## BC2Y2 [I4/mmm, no. 139]
r²SCAN results
incompressibility: 122 GPa

## C22H32MnN12O10 [P-1, no. 2]
r²SCAN+rVV10 results
local magnetic moment on Mn: 4.23 Bohr magnetons

## BaIn2Sr [P4/mmm, no. 123]
r²SCAN results
ε2 at 0.5 eV excluding the intraband (Drude) term: 28
ε2 at 0.75 eV excluding the intraband (Drude) term: 27
ε2 at 1 eV excluding the intraband (Drude) term: 22
ε2 at 1.25 eV excluding the intraband (Drude) term: 20
ε2 at 1.5 eV excluding the intraband (Drude) term: 17
ε2 at 2 eV excluding the intraband (Drude) term: 14

## AlIrMgPt [F-43m, no. 216]
r²SCAN results
lightness (L*): 79
CIELAB a*: 2
b*: 5
C*ab: 5

## AlIrSc [P-62m, no. 189]
r²SCAN results
ε2 at 0.5 eV excluding the intraband (Drude) term: 57
ε2 at 0.75 eV excluding the intraband (Drude) term: 55
ε2 at 1 eV excluding the intraband (Drude) term: 48
ε2 at 1.25 eV excluding the intraband (Drude) term: 28
ε2 at 1.5 eV excluding the intraband (Drude) term: 21
ε2 at 2 eV excluding the intraband (Drude) term: 20

## C13H17BO3 [P-1]
r²SCAN+rVV10 results
atomic volume: 9.0 Å3/atom

## AlS8Ti2V2 [Imm2, no. 44]
r²SCAN results
average Bader volume of Al: 5.5 Å³
average Bader volume of Ti: 9.0 Å³
average Bader volume of V: 9.8 Å³
average Bader volume of S: 25.1 Å³

## Mg2IrZn3 [R-3m], 193Ir Mössbauer spectrum
r²SCAN results
iridium isomer shift referenced to metallic iridium: -0.33 mm/s

## Al4Ru5Sn [P4/mmm, no. 123], 119Sn Mössbauer effect
r²SCAN results
isomer shift (IS) at the Sn site relative to CaSnO3 or SnO2: 1.09 mm/s
ΔEQ(Sn): 0.19 mm/s
Vzz at the Sn nucleus: -2.28 ×10²¹ V/m²
Sn quadrupolar asymmetry parameter ηQ: 0.00

## Fe2CoB2 [P4/mbm]
r²SCAN results
unscreened Drude plasma energy: 4.62 eV
smallest eigenvalue of the unscreened plasma frequency tensor: 4.14 eV
solar energy absorption of an opaque layer: 42 %
visible light transmittance of a 10 nm film: 23 %
⟨ε2^inter⟩ (800–2500 nm): 35

## MgPd9V2 [P4/mmm, no. 123]
r²SCAN results
maximum ρλ over the transport axes: 29.4 ×10⁻¹⁶ Ω m²

## FeRuTi2 [P4/mmm, no. 123]
r²SCAN results
11 component of the elastic stiffness tensor in Voigt notation: 365 GPa
12 component of the elastic stiffness tensor in Voigt notation: 89.1 GPa
13 component of the elastic stiffness tensor in Voigt notation: 88.2 GPa
33 component of the elastic stiffness tensor in Voigt notation: 386 GPa
44 component of the elastic stiffness tensor in Voigt notation: 80.2 GPa
66 component of the elastic stiffness tensor in Voigt notation: 84.9 GPa

## FeIrRh2 [I4/mmm, no. 139]
r²SCAN results
incompressibility: 267 GPa

## Pd3Bi2Se [C2/c]
r²SCAN results
maximum ρλ over the transport axes: 34.8 ×10⁻¹⁶ Ω m²

## Al4Pd4Pt5 [I4/m, no. 87]
r²SCAN results
reflectivity (450 nm): 54 %
reflectivity (550 nm): 59 %
reflectivity (633 nm): 62 %
reflectivity (650 nm): 63 %

## Rb3Ag2PbCl9 [P-3m1]
r²SCAN+rVV10 results
D(EF): 0.35 per eV per atom

## GdPdSn [Pnma, no. 62]
r²SCAN results
magnetic moment: 0.00 μ_B/atom

## ScIn2CrS6 [R3]
r²SCAN shifted to the HSE06 gap results
calculated excess of the optical onset over the energy gap: 0.02 eV
absorption threshold for vertical transitions at α = 10 μm⁻¹: 2.65 eV
589 nm absorption coefficient due to k-conserving transitions: 0.00 per μm
limiting efficiency of a 0.5-micrometre-thick solar cell based on the direct absorption spectrum: 12.8 %

## CrNiSi [Pnma, no. 62]
r²SCAN results
magnitude of CQ(Ni): 8.24 MHz
highest Ni NQR frequency: 4.42 MHz
Vzz at the Si nucleus: 1.77 ×10²¹ V/m²
Si quadrupolar asymmetry parameter ηQ: 0.62

## Ba3Ir(CN)3 [P63/m]
r²SCAN results
conduction-band effective mass: 0.64 mₑ

## Bi(SH)S [Pnma]
r²SCAN results
r2SCAN band gap without spin-orbit coupling: 2.13 eV

## C13H13ClN2O [P-1, no. 2]
r²SCAN+rVV10 results
distance between the nearest hydrogen and oxygen atoms: 0.97 Å
distance between the nearest hydrogen and nitrogen atoms: 1.02 Å
distance between the nearest carbon and hydrogen atoms: 1.08 Å
distance between the nearest carbon and nitrogen atoms: 1.33 Å
dNN(C–C): 1.35 Å
distance between the nearest hydrogen and chlorine atoms: 2.18 Å

## Cr2MnV3 [P4/mmm, no. 123]
r²SCAN results
shear modulus: 65.8 GPa
Young modulus: 166 GPa
transverse contraction ratio: 0.26
crystal density: 6.78 g/cc
bulk modulus under hydrostatic loading: 115 GPa
AU: 0.78

## Br4Gd3LaO4 [Amm2, no. 38]
r²SCAN+rVV10 results
average Bader volume of La: 19.1 Å³
average Bader volume of Gd: 15.7 Å³
average Bader volume of O: 12.3 Å³
average Bader volume of Br: 32.7 Å³

## B2Ca2MnO6 [P-1, no. 2]
r²SCAN+U results
magnetic moment: 0.00 μ_B/atom

## InNi2Pt [I4/mmm, no. 139]
r²SCAN results
mean Bader charge on nickel atoms: 0.05 e
mean Bader charge on platinum atoms: -0.83 e
mean Bader charge on indium atoms: 0.73 e

## Ba4As2IBr [P2/m]
r²SCAN+rVV10 results
calculated E_gap: 1.32 eV

## dinickel germanide (Ni2Ge) [P-1, no. 2]
HSE results
calculated E_gap: 0.00 eV

## NbFePd6 [P4/mmm]
r²SCAN results
mean Bader charge on niobium atoms: 1.54 e
mean Bader charge on iron atoms: 0.79 e
mean Bader charge on palladium atoms: -0.39 e

## K2Cr2SnS6 [C2/m], 119Sn Mössbauer spectrum
r²SCAN results
isomer shift (IS) at the Sn site relative to CaSnO3 or SnO2: 1.23 mm/s
ΔEQ(Sn): 0.23 mm/s
Vzz at the Sn nucleus: -2.57 ×10²¹ V/m²
Sn quadrupolar asymmetry parameter ηQ: 0.70

## LiC2O2 [C2/m]
r²SCAN results
hole effective mass along [010]: 1.0 mₑ
valence-band hole effective mass at an angle of 17° to the reciprocal axis a*: 1.5 mₑ
hole effective mass mh* at 17° from [001]: 9.5 mₑ

## Al2HfO8Sr3 [P-3m1, no. 164]
r²SCAN results
shear modulus: 63.7 GPa
Young modulus: 161 GPa
transverse contraction ratio: 0.27
crystal density: 5.35 g/cc
bulk modulus under hydrostatic loading: 116 GPa
AU: 0.39